Computed values

At the r2SCAN level, SrAg2InS4 (I-42m) shows a minimum In–S interatomic distance of 2.49 Å, a minimum Ag–S interatomic distance of 2.54 Å and a minimum Sr–S interatomic distance of 3.07 Å.

At the r2SCAN+rVV10 level, RbAgPdCl6 (P312) shows a minimum Pd–Cl interatomic distance of 2.33 Å, a minimum Ag–Cl interatomic distance of 2.70 Å and a minimum Rb–Cl interatomic distance of 3.22 Å.

At the r2SCAN level, Ag7Zn (Fm-3m) shows a minimum Ag–Ag interatomic distance of 2.88 Å and a minimum Ag–Zn interatomic distance of 2.88 Å.

According to r2SCAN+U, Sr2Fe3Sb(PO4)6 (R3) has a minimum P–O interatomic distance of 1.51 Å, a minimum Fe–O interatomic distance of 1.94 Å, a minimum Sb–O interatomic distance of 1.96 Å and a minimum Sr–O interatomic distance of 2.53 Å.

At the r2SCAN+rVV10 level, CuFr2S4Ta (Fddd) shows a minimum Ta–S interatomic distance of 2.29 Å, a minimum Cu–S interatomic distance of 2.33 Å and a minimum Fr–S interatomic distance of 3.62 Å.

According to r2SCAN, La2CoNi3Si4 (P-4m2) has a minimum Ni–Si interatomic distance of 2.32 Å, a minimum Co–Si interatomic distance of 2.33 Å and a minimum La–Si interatomic distance of 3.17 Å.

At the r2SCAN+rVV10 level, Cl6KNaPu (P-31c) shows a minimum Pu–Cl interatomic distance of 2.60 Å, a minimum Na–Cl interatomic distance of 2.77 Å and a minimum K–Cl interatomic distance of 3.09 Å.

According to r2SCAN+rVV10, Li2NpPb3Se6 (C2/m) has a minimum Np–Se interatomic distance of 2.82 Å, a minimum Li–Se interatomic distance of 2.83 Å and a minimum Pb–Se interatomic distance of 3.00 Å.

According to r2SCAN, Ag5Y2Zn5 (Pmmm) has a minimum Zn–Zn interatomic distance of 2.62 Å, a minimum Ag–Zn interatomic distance of 2.70 Å and a minimum Y–Ag interatomic distance of 3.02 Å.

At the r2SCAN level, CaHfAs2 (R-3m) shows a minimum Hf–As interatomic distance of 2.73 Å and a minimum Ca–As interatomic distance of 2.94 Å.

At the r2SCAN+rVV10 level, Bi2S6SnSr (R3) shows a minimum Sn–S interatomic distance of 2.56 Å, a minimum Bi–S interatomic distance of 2.77 Å and a minimum Sr–S interatomic distance of 2.87 Å.

At the r2SCAN+rVV10 level, Sr2SiTe2Se2 (P21/m) shows a minimum Si–Se interatomic distance of 2.28 Å, a minimum Si–Te interatomic distance of 2.49 Å and a minimum Sr–Se interatomic distance of 3.15 Å.

According to r2SCAN+rVV10, Ru2Y3 (I4/mmm) has a minimum Y–Ru interatomic distance of 2.86 Å.

According to r2SCAN, RhTaV (Amm2) has a minimum V–V interatomic distance of 2.37 Å, a minimum V–Rh interatomic distance of 2.38 Å and a minimum Ta–Rh interatomic distance of 2.83 Å.

At the r2SCAN+rVV10 level, Cs4GaI5 (I4) shows a minimum Ga–I interatomic distance of 2.96 Å and a minimum Cs–I interatomic distance of 3.76 Å.

According to r2SCAN, CuLa2Ru (Fm-3m) has a minimum La–Cu interatomic distance of 3.11 Å and a minimum La–Ru interatomic distance of 3.11 Å.

At the r2SCAN level, FInO4W (C2/m) shows a minimum W–O interatomic distance of 1.77 Å and a minimum In–F interatomic distance of 2.10 Å.

At the r2SCAN level, ZrCo5Si3 (P63/m) shows a minimum Co–Si interatomic distance of 2.21 Å and a minimum Zr–Si interatomic distance of 2.80 Å.

According to r2SCAN, Co5MgTi4 (P4/mmm) has a minimum Ti–Co interatomic distance of 2.47 Å and a minimum Mg–Co interatomic distance of 2.73 Å.

According to r2SCAN, BNb10Si6 (P-31m) has a minimum Nb–B interatomic distance of 2.28 Å, a minimum Nb–Nb interatomic distance of 2.63 Å and a minimum Nb–Si interatomic distance of 2.63 Å.

According to r2SCAN+rVV10, EuKPSe4 (P21/m) has a minimum P–Se interatomic distance of 2.20 Å, a minimum Eu–Se interatomic distance of 3.06 Å and a minimum K–Se interatomic distance of 3.36 Å.

At the r2SCAN level, Na2O8PWY (Ibca) shows a minimum P–O interatomic distance of 1.54 Å, a minimum W–O interatomic distance of 1.77 Å, a minimum Na–O interatomic distance of 2.27 Å and a minimum Y–O interatomic distance of 2.27 Å.

At the r2SCAN+rVV10 level, HF (Cmcm) shows a minimum H–F interatomic distance of 0.94 Å.

At the r2SCAN level, AuScS2 (C2/c) shows a minimum Au–S interatomic distance of 2.31 Å and a minimum Sc–S interatomic distance of 2.57 Å.